DFT results

Hf6RuGa2 (space group P-62m), neutral V_Ga center, 27-atom supercell, elemental reference states
functional: PET-OMAD-S (machine-learned potential)
ΔE_f: 3.08 eV